Within r²SCAN, FeIr5 (space group P4/mmm) is found to have a C$_{11}$ of 634 GPa, a C$_{12}$ of 141 GPa, a C$_{13}$ of 222 GPa, a C$_{33}$ of 501 GPa, a C$_{44}$ of 228 GPa and a C$_{66}$ of 163 GPa. Within r2SCAN+rVV10, CsCuS$_{6}$ (space group P$\bar{1}$) is found to have a C$_{11}$ of 27.8 GPa, a C$_{12}$ of 10.9 GPa, a C$_{13}$ of 14.0 GPa, a C$_{22}$ of 34.8 GPa, a C$_{23}$ of 13.9 GPa and a C$_{33}$ of 38.7 GPa. Within r2SCAN+U, Sr$_{2}$LaMoO$_{6}$ (space group C2/m) is found to have a C$_{46}$ of -14.3 GPa. C$_{26}$H$_{18}$N$_{4}$ (space group P$\bar{1}$) was studied in r2SCAN+rVV10, where its C$_{45}$ equals 1.1 GPa, its C$_{46}$ equals 0.3 GPa and its C$_{56}$ equals -0.6 GPa. Within r²SCAN, Sc$_{5}$Nb (space group Cmmm) is found to have a C$_{44}$ of 40.0 GPa, a C$_{55}$ of 42.4 GPa and a C$_{66}$ of 42.2 GPa. Within r2SCAN+rVV10, Y6Sb2Te3S (space group C2/m) is found to have a C$_{46}$ of -11.3 GPa. Within r²SCAN, BaCaCr$_{2}$O$_{8}$ (space group P$\bar{3}$m1) is found to have a C$_{11}$ of 85.1 GPa, a C$_{12}$ of 45.1 GPa, a C$_{13}$ of 39.1 GPa, a C$_{33}$ of 79.9 GPa, a C$_{44}$ of 21.7 GPa and a C$_{14}$ of 12.0 GPa. Within r²SCAN, Y3Ga3Si2 (space group Cmcm) is found to have a C$_{44}$ of 45.2 GPa, a C$_{55}$ of 66.3 GPa and a C$_{66}$ of 55.0 GPa.